With DFT-r2SCAN, we obtain for an O atom (bonded to 1 In, 1 Ga and 1 Zn at 1.87 to 2.05 Å) in a-InGaZnO4 at a low density of 5.53 g/cm³ (melt-quench model no. 1, without defects) (remark: such values missed their lab check; a learned potential made the glass) a C_Q(¹⁷O) of -2.28 MHz and an asymmetry parameter η of the electric field gradient tensor of 0.87.